First-principles data

r²SCAN gives Pd₁₄CuBi in Amm2, orthorhombic a volume of 15.3 Å³ per atom.
r²SCAN+U+rVV10 gives ZrVCl₆ in P3̄1c, trigonal a volume of 24.6 Å³ per atom.
r²SCAN predicts that Ba₄AgZr₃O₁₂ in Im3̄m, cubic has a volume of 14.6 Å³ per atom.
r²SCAN predicts that Ni₂MnGe in Cmcm, orthorhombic has a volume of 12.6 Å³ per atom.